PBEsol on HSE06 geometries gives a lithium dopant on a zinc site next to a fluorine dopant on an oxygen site in InGaZnO4 (P2/m) (Ga and Zn ordered in rows, charge +2, spin 1, on the O site with 3 In and 1 Zn at a mean 2.12 Å, about C1 symmetry, nucleus: Zn with 4 O at 1.93 to 1.99 Å, 2.55 Å from the atom with the most spin) (remark: the isotropic part lacks core polarization) a ⁶⁷Zn isotropic hyperfine interaction A_iso of -6.11 MHz and a ⁶⁷Zn dipolar hyperfine coupling T (A∥ = a_iso + 2T) of 1.79 MHz.
PBEsol on HSE06 geometries gives a zinc–oxygen divacancy in wurtzite ZnO (charge +2, spin 1, about Cs symmetry, nucleus: Zn with 4 O at 1.94 to 2.01 Å, 2.01 Å from the atom with the most spin, mean of 2 alike, the lower in isotropic coupling's size of 2 such) (remark: the isotropic part lacks core polarization) a ⁶⁷Zn isotropic hyperfine interaction A_iso of -7.89 MHz and a ⁶⁷Zn dipolar hyperfine coupling T (A∥ = a_iso + 2T) of -0.99 MHz.